Calculated properties

Q: What does DFT-PBEsol give for cubic LiZrCoSi (lithium zirconium cobalt silicide) [F-43m] (at the lattice parameters of LiZrIrSi)?
A: The elastic modulus C<sub>44</sub> is 59.08 GPa, the largest local magnetic moment (spin contribution) is 0.000 μ_B, the VRH Poisson's ratio is 0.236, the longitudinal wave velocity of the polycrystalline aggregate is 5.583 km s⁻¹, the speed of sound (shear waves, polycrystal) is 3.280 km s⁻¹ and the Debye temperature (elastic) is 443.2 K.